{"formula": "hafnium zirconate (HfZrO4)", "sg": "#7", "case": "-4.5% (001) biaxial strain", "xc": "DFT-PBEsol", "distance from Hf to its farthest first-shell neighbor [Å]": 2.169, "εzz (z normal to the (001) plane) [%]": 3.400}
{"formula": "titanium monoarsenide (TiAs)", "sg": "#225", "case": "-1.5% (001) biaxial strain", "xc": "DFT-PBE", "lowest zone-center optical phonon frequency (negative if imaginary) [cm⁻¹]": 250.0}
{"formula": "In3AlP2As2", "sg": "#8", "case": "-2% (001) biaxial strain", "xc": "DFT-PBEsol", "cell volume per atom [Å³/atom]": 24.8}
{"formula": "Ag2SnPbI6", "sg": "P4/m", "xc": "optB88-vdW", "cell volume per atom [Å³/atom]": 44.1}
{"formula": "SnSiO4", "sg": "#65", "case": "+1% (010) biaxial strain", "xc": "SevenNet-l3i5 (machine-learned potential)", "lowest zone-center optical phonon frequency (negative if imaginary) [cm⁻¹]": 161.4}
{"formula": "FeCo2Ni3", "sg": "#12", "case": "external pressure of 20 GPa", "xc": "DFT (LDA)", "N(EF) [states/eV per atom]": 1.179, "near-EF spin polarization [%]": -63.29, "maximum site-projected spin moment [μ_B]": 2.370}
{"formula": "PbHgSe2", "case": "two-dimensional (2D) nanosheet", "xc": "DFT-r2SCAN", "calculated electronic band gap [eV]": 0.59}
{"formula": "Sr2IrCrO6", "sg": "#123", "xc": "PBE+U", "cell volume per atom [Å³/atom]": 12.4}
{"formula": "AgAuB2C2", "sg": "#164", "case": "-1% (0001) biaxial strain", "xc": "vdW-DF-cx", "DOS within ~0.2 eV of EF [states/eV per atom]": 0.244}
{"formula": "Co2Si-type dinickel germanide", "case": "-1.5% (001) biaxial strain", "xc": "DFT-PBEsol", "DOS within ~0.4 eV of EF [states/eV per atom]": 0.490, "strain energy [meV atom⁻¹]": 4.564, "mean biaxial stress (tension positive) [GPa]": -4.036}
{"formula": "cristobalite-like boron orthophosphate", "case": "-1% (001) biaxial strain", "xc": "HSE06@PBE", "calculated electronic band gap [eV]": 9.30}
{"formula": "silicon(IV) oxide (SiO2)", "sg": "#182", "case": "+1.2% (0001) biaxial strain", "xc": "DFT-PBE", "lowest zone-center optical phonon frequency (negative if imaginary) [cm⁻¹]": -49.40}
{"formula": "PtNi2GeSi2", "sg": "#25", "case": "external pressure of 4 GPa", "xc": "DFT-PBE", "DOS within ~0.4 eV of EF [states/eV per atom]": 0.275}
{"formula": "HfZrMn4", "sg": "#186", "case": "ferromagnetic", "xc": "r2SCAN+rVV10", "remark": "doubtful", "net magnetic moment μ [μ_B/atom]": 0.65}
{"formula": "La2PtO4", "sg": "#139", "xc": "DFT-PBE", "density [g/cm³]": 8.251, "mean distance to the closest neighbouring atom [Å]": 2.089, "a-axis lattice constant [Å]": 3.961, "unit-cell parameter c [Å]": 13.77, "average distance from the Pt site to its 4 nearest neighbors [Å]": 1.980}
{"formula": "PTaO4", "sg": "#65", "xc": "DFT-PBEsol", "formation energy per atom [eV atom⁻¹]": -2.05}
{"formula": "Mo2RuCuAl8", "sg": "Pmm2", "xc": "DFT-r2SCAN", "a-axis lattice constant [Å]": 2.781, "unit-cell edge length b [Å]": 4.375, "unit-cell parameter c [Å]": 17.46, "density [g/cm³]": 4.472, "mean distance to the closest neighbouring atom [Å]": 2.566, "minimum distance from Ru to its nearest neighbors [Å]": 2.490}
{"formula": "CaCr2As2O10", "sg": "#70", "xc": "PBE+U", "a-axis lattice constant [Å]": 7.446, "unit-cell edge length b [Å]": 11.76, "unit-cell parameter c [Å]": 16.77}
{"formula": "potassium tetrafluoroargentate(II) (K2AgF4)", "sg": "#65", "xc": "r2SCAN+D3(BJ)", "remark": "doubtful: it relaxed to a cell whose proportions differ from the given one's by over 8%", "formation energy per atom [eV atom⁻¹]": -2.17}
{"formula": "In5Sn", "sg": "#155", "case": "+2% (0001) biaxial strain, out-of-plane dimension fixed", "xc": "r2SCAN+rVV10+SOC", "calculated electronic band gap [eV]": 0.00}
{"formula": "Mo2Ga", "sg": "#194", "xc": "DFT (LDA)", "DOS within ~0.2 eV of EF [states/eV per atom]": 0.875}
{"formula": "Sc2TaNbO8", "sg": "#5", "xc": "DFT-r2SCAN", "density [g/cm³]": 6.164, "mean distance to the closest neighbouring atom [Å]": 1.937, "a-axis lattice constant [Å]": 6.812, "unit-cell edge length b [Å]": 10.59, "unit-cell parameter c [Å]": 4.950, "conventional-cell β [°]": 132.1}
{"formula": "GaAlN2", "sg": "#160", "case": "+1% (11-20) biaxial strain", "xc": "PBE+D3(BJ)", "calculated electronic band gap [eV]": 2.55}
{"formula": "MgCdZnTe3", "sg": "#156", "xc": "DFT-PBEsol", "density [g/cm³]": 5.084, "mean distance to the closest neighbouring atom [Å]": 2.717, "a-axis lattice constant [Å]": 4.470, "unit-cell parameter c [Å]": 11.04, "average distance from the Te site to its 4 nearest neighbors [Å]": 2.747}
{"formula": "InB5N5P", "sg": "#156", "xc": "PBE+D3(BJ)", "DOS within ~0.4 eV of EF [states/eV per atom]": 0.293}
{"formula": "Cu3Sn", "sg": "#194", "case": "-3% (0001) biaxial strain", "xc": "PET-OMat-S (machine-learned potential)", "strain energy [meV atom⁻¹]": 12.13, "mean biaxial stress (tension positive) [GPa]": -4.292}
{"formula": "TaMo2CN2", "sg": "#8", "case": "-0.8% (100) biaxial strain", "xc": "DFT-PBEsol", "cell volume per atom [Å³/atom]": 10.1}
{"formula": "full-Heusler CrCo2Ge", "case": "external pressure of 8 GPa", "xc": "DFT-PBEsol", "remark": "doubtful", "DOS within ~0.2 eV of EF [states/eV per atom]": 0.598, "average electron speed at the Fermi level [10⁵ m/s]": 1.897, "maximum site-projected spin moment [μ_B]": 2.064}
{"formula": "Nb5P6", "sg": "#193", "case": "+0.75% (0001) biaxial strain", "xc": "DFT-PBEsol", "a-axis lattice constant [Å]": 6.053, "unit-cell parameter c [Å]": 11.47, "density [g/cm³]": 5.936, "mean distance to the closest neighbouring atom [Å]": 2.490, "minimum distance from Nb to its nearest neighbors [Å]": 2.490, "distance from Nb to its farthest first-shell neighbor [Å]": 2.576}
{"formula": "Hf2GeSiO8", "sg": "I-4m2", "xc": "DFT-PBEsol", "calculated direct gap Eg,dir [eV]": 4.822}
{"formula": "Pb3ZrHf2O9", "sg": "#38", "xc": "DFT-PBE", "directional harmonic mean hole mass ⟨1/mh*⟩⁻¹ [m_0]": 0.560}
{"formula": "sarcopside-type Ni3P2O8", "case": "ε_[010] = +1%, uniaxial", "xc": "DFT-PBEsol", "net magnetic moment μ [μ_B/atom]": 0.46}